Formula & Symmetry & Method & E_form [eV/atom] \\
\hline
BaAg₃P & I4/mmm & r2SCAN & -0.36 \\
BaZr₄Si₂ & Aea2 & r2SCAN & -0.63 \\